First-principles data

* monoclinic CoMn(PO4)2 (space group P21/m), (010) facet, terminated by 2 O over CoMnP2O4, from the bulk band edges: r²SCAN+U E_vac − E_VBM 8.17 eV
* CuC5N2H5I (space group P-1), (121) surface, ending in I over H and 2 H: r²SCAN+rVV10 I surface-atom displacement along the outward normal, referenced to the slab center -0.05 Å
* monoclinic Sr3W2O9 (space group C2/c), F at the O position, 8f (0.12, 0.48, 0.91): r²SCAN with HSE06 band edges (remark: further charges may be stable) number of singly occupied orbitals in the +1 charge state 0.00, number of singly occupied orbitals in the 0 charge state 1
* wurtsalt ZnZrN2 (space group P3m1), Zn on the N site, at (x, y, z) = (2/3, 1/3, 0.19), Wyck. 1c, with the crystal's decomposition products as atomic reservoirs: r²SCAN with HSE06 band edges formation energy at the VBM for charge state +3 -2.54 eV, formation energy at the VBM for charge state +2 0.14 eV, formation energy at the VBM for charge state 0 4.80 eV, formation energy at the VBM for charge state -1 7.27 eV, formation energy at the VBM for charge state -2 9.87 eV